Computed values

Calculations on the CuBSe2(103)/AlN(10-10) heterojunction with r2SCAN+rVV10 with HSE06 band edges yield a valence offset (film less substrate) of 1.66 eV and a conduction offset (film less substrate) of -1.64 eV.
With r2SCAN+rVV10 with HSE06 band edges, we obtain for a Sr(10-11) contact to Li3TaO4(010) (remark: this method failed a lab check: a barrier's change between two metals on one substrate) an electron barrier of 0.569 eV and a hole barrier of 5.59 eV.
With r2SCAN+rVV10 with HSE06 band edges, we obtain for an Al(110) contact to HfGeTe4(010) (remark: this method failed a lab check: a barrier's change between two metals on one substrate) an electron barrier of 0.656 eV and a hole barrier of -0.00422 eV.
With r2SCAN+rVV10, we obtain for Fd-3m Si(110) on Ia-3 Gd2O3(110) a work of separation of 2.04 J/m², a shortest distance across of 1.71 Å and an interface dipole of 3.53 eV.
Calculations on Pm-3m Ti3AlN(100) on Pnma Mg2SiO4(101) with r2SCAN+rVV10 yield a shortest distance across of 1.97 Å and an interface dipole of 1.89 eV.
Calculations on TmTl(110) grown on c-BN(110) with r2SCAN+rVV10 (remark: this method failed a lab check: work of separation) yield a work of separation of 1.78 J/m².
With r2SCAN+rVV10, we obtain for Na2HgO2(001) grown on SnO2(100) a work of separation of 0.412 J/m², a shortest distance across of 2.44 Å and an interface dipole of -2.27 eV.
Calculations on Na2O(111) grown on tetragonal BaTiO3(100) with r2SCAN+rVV10 yield a work of separation of 1.57 J/m², a shortest distance across of 1.80 Å and an interface dipole of -3.58 eV.